{"formula": "rhombohedral RbBiZn2Br8", "sg": "R-3, no. 148", "xc": "r2SCAN + spin-orbit coupling", "valence-band spin splitting [meV]": 0.00, "k-linear spin-splitting coefficient of the valence band [eV Å]": 0.00, "CB spin splitting [meV]": 0.00, "coefficient α of the linear-in-k spin splitting in the conduction band [eV Å]": 0.00}
{"formula": "monoclinic TlCu2IBr2", "sg": "P2_1/m, no. 11", "xc": "r2SCAN + spin-orbit coupling", "valence-band spin splitting [meV]": 0.00, "k-linear spin-splitting coefficient of the valence band [eV Å]": 0.00, "CB spin splitting [meV]": 0.00, "coefficient α of the linear-in-k spin splitting in the conduction band [eV Å]": 0.00}
{"formula": "tetragonal NaAg3Cl4", "sg": "I-42m, no. 121", "xc": "r2SCAN + spin-orbit coupling", "valence-band spin splitting [meV]": 0.00, "CB spin splitting [meV]": 0.00}
{"formula": "C12H12Cl3N2Sb", "sg": "P-1", "xc": "r2SCAN + spin-orbit coupling", "valence-band spin splitting [meV]": 0.00, "k-linear spin-splitting coefficient of the valence band [eV Å]": 0.00, "CB spin splitting [meV]": 0.00, "coefficient α of the linear-in-k spin splitting in the conduction band [eV Å]": 0.00}
{"formula": "BiMg2InO6", "sg": "R3", "xc": "r2SCAN + spin-orbit coupling", "valence-band spin splitting [meV]": 9, "CB spin splitting [meV]": 0.00}
{"formula": "matteuccite (NaHSO4·H2O)", "xc": "r2SCAN + spin-orbit coupling", "valence-band spin splitting [meV]": 0.00, "CB spin splitting [meV]": 0.00}
{"formula": "monoclinic C13H11NOS", "sg": "P2_1, no. 4", "xc": "r2SCAN + spin-orbit coupling", "valence-band spin splitting [meV]": 0.00, "CB spin splitting [meV]": 0.00}
{"formula": "RbKZn2As2", "sg": "P-3m1", "xc": "r2SCAN + spin-orbit coupling", "valence-band spin splitting [meV]": 0.00, "k-linear spin-splitting coefficient of the valence band [eV Å]": 0.00, "CB spin splitting [meV]": 0.00, "coefficient α of the linear-in-k spin splitting in the conduction band [eV Å]": 0.00}
{"formula": "C14H14N2O4", "sg": "P-1", "xc": "r2SCAN + spin-orbit coupling", "valence-band spin splitting [meV]": 0.00, "k-linear spin-splitting coefficient of the valence band [eV Å]": 0.00, "CB spin splitting [meV]": 0.00, "coefficient α of the linear-in-k spin splitting in the conduction band [eV Å]": 0.00}
{"formula": "trigonal HfP2O6F2", "sg": "P-3m1, no. 164", "xc": "r2SCAN + spin-orbit coupling", "valence-band spin splitting [meV]": 0.00, "k-linear spin-splitting coefficient of the valence band [eV Å]": 0.00, "CB spin splitting [meV]": 0.00, "coefficient α of the linear-in-k spin splitting in the conduction band [eV Å]": 0.00}
{"formula": "orthorhombic Ca3SbAs", "sg": "Pmmn, no. 59", "xc": "r2SCAN + spin-orbit coupling", "valence-band spin splitting [meV]": 0.00, "k-linear spin-splitting coefficient of the valence band [eV Å]": 0.00, "CB spin splitting [meV]": 0.00, "coefficient α of the linear-in-k spin splitting in the conduction band [eV Å]": 0.00}
{"formula": "cubic Rb2PbCdBr6", "sg": "Fm-3m, no. 225", "xc": "r2SCAN + spin-orbit coupling", "valence-band spin splitting [meV]": 0.00, "k-linear spin-splitting coefficient of the valence band [eV Å]": 0.00, "CB spin splitting [meV]": 0.00, "coefficient α of the linear-in-k spin splitting in the conduction band [eV Å]": 0.00}